DFT results

[r²SCAN] Zn7S3Te4 [Imm2], shear strain of +4.5% between the [001] and [100] directions: E(ε) − E(0) = 5.893 meV atom⁻¹, shear component of the stress tensor = 1.716 GPa
[SevenNet-0 (machine-learned potential)] Al3Ga4PAs6 [R3m], +3% strain along [0001], no Poisson relaxation: E(ε) − E(0) = 7.119 meV atom⁻¹, uniaxial stress (+ tensile, − compressive) = 3.218 GPa
[PBEsol] PdKRbBr4 [Pmmm], shear strain of +3.38% between the [001] and [100] directions: E(ε) − E(0) = 0.806 meV atom⁻¹, shear component of the stress tensor = 0.220 GPa
[r2SCAN+D3(BJ)] ordered InSe0.25S0.75 [Cm], +1% (100) biaxial strain, out-of-plane dimension fixed: E(ε) − E(0) = 1.709 meV atom⁻¹, mean in-plane stress (negative in compression) = 0.982 GPa
[PBEsol] anti-La2O3-type Mg3Sb2, +0.5% [0001] uniaxial strain: E(ε) − E(0) = 0.140 meV atom⁻¹, uniaxial stress (+ tensile, − compressive) = 0.359 GPa
[r²SCAN] Al3AgAs2Te2 [P-4m2], (100) in-plane biaxial strain of +1.6%: E(ε) − E(0) = 4.992 meV atom⁻¹, mean in-plane stress (negative in compression) = 1.850 GPa
[GFN1-xTB (tight binding)] SiC (silicon carbide) [P-6m2], +1% strain along [11-20], no Poisson relaxation: E(ε) − E(0) = 2.096 meV atom⁻¹, uniaxial stress (+ tensile, − compressive) = 4.177 GPa
[WC] ZnMg5O6 [R32], (0001) in-plane biaxial strain of +1%: E(ε) − E(0) = 1.742 meV atom⁻¹, mean in-plane stress (negative in compression) = 2.375 GPa
[SevenNet-0 (machine-learned potential)] pyrite-type platinum diantimonide, (001) in-plane biaxial strain of -1.5%: E(ε) − E(0) = 3.702 meV atom⁻¹, mean in-plane stress (negative in compression) = -1.679 GPa
[r²SCAN] zinc metagermanate ilmenite, (11-20) in-plane biaxial strain of -1.5%: E(ε) − E(0) = 4.880 meV atom⁻¹, mean in-plane stress (negative in compression) = -5.410 GPa
[LDA] Zn2CdMgSe2S2 [C2], (001) in-plane biaxial strain of -1.5%: E(ε) − E(0) = 2.691 meV atom⁻¹, mean in-plane stress (negative in compression) = -1.265 GPa
[r²SCAN] orthorhombic SnWO4, (100) in-plane biaxial strain of +0.75%: E(ε) − E(0) = 0.871 meV atom⁻¹, mean in-plane stress (negative in compression) = 1.382 GPa
[r²SCAN] RbTaF6 [Fm-3m], +2% uniaxial strain along [001], other dimensions held: E(ε) − E(0) = 1.024 meV atom⁻¹, uniaxial stress (+ tensile, − compressive) = 0.578 GPa
[PET-OMAD-S+D3(BJ) (machine-learned potential)] Bi2ZnCaBa [Cmc2_1], (001) in-plane biaxial strain of +1%: E(ε) − E(0) = 2.190 meV atom⁻¹, mean in-plane stress (negative in compression) = 1.110 GPa
[vdW-DF-cx] ZnCN2 (zinc cyanamide) [R-3m], (11-20) in-plane biaxial strain of -0.8%: E(ε) − E(0) = 1.283 meV atom⁻¹, mean in-plane stress (negative in compression) = -2.401 GPa
[PET-MAD-S 1.6 (machine-learned potential)] Pb2CuAs3 [Cc], (010) in-plane biaxial strain of +3%: E(ε) − E(0) = 12.77 meV atom⁻¹, mean in-plane stress (negative in compression) = 2.412 GPa
[rVV10] 2H-MoTe2 [P63/mmc], +4.5% shear strain between [1-100] and [0001]: E(ε) − E(0) = 2.627 meV atom⁻¹, shear component of the stress tensor = 0.657 GPa
[PBEsol] SnPb2Mg2S5 [R3m], +2.4% strain along [0001], no Poisson relaxation: E(ε) − E(0) = 4.201 meV atom⁻¹, uniaxial stress (+ tensile, − compressive) = 2.523 GPa
[PET-MAD-S 1.6+D3(BJ) (machine-learned potential)] BeO (beryllium oxide) [I4/m], (001) in-plane biaxial strain of +1.5%: E(ε) − E(0) = 4.353 meV atom⁻¹, mean in-plane stress (negative in compression) = 5.826 GPa
[PET-MAD-S 1.6 (machine-learned potential)] HfFeIrIn [F-43m], -1.2% biaxial strain in the (110) plane: E(ε) − E(0) = 5.601 meV atom⁻¹, mean in-plane stress (negative in compression) = -4.800 GPa
[r²SCAN] cubic copper(I) nitride, +2.4% (110) biaxial strain, out-of-plane dimension fixed: E(ε) − E(0) = 13.00 meV atom⁻¹, mean in-plane stress (negative in compression) = 6.024 GPa
[MACE-MPA-0 (machine-learned potential)] AuLaSO2 [P2_1], (001) in-plane biaxial strain of -1.2% (remark: doubtful: this method may have relaxed the cell to another structure than the given one): E(ε) − E(0) = -4.379 meV atom⁻¹, mean in-plane stress (negative in compression) = 1.695 GPa
[vdW-DF] chalcopyrite CuBS2, +1% strain along [110], no Poisson relaxation: E(ε) − E(0) = 0.801 meV atom⁻¹, uniaxial stress (+ tensile, − compressive) = 1.646 GPa
[HISS] Hg4Zn2Se5Te [P3m1], (10-10) in-plane biaxial strain of +2%: E(ε) − E(0) = 6.397 meV atom⁻¹, mean in-plane stress (negative in compression) = 1.728 GPa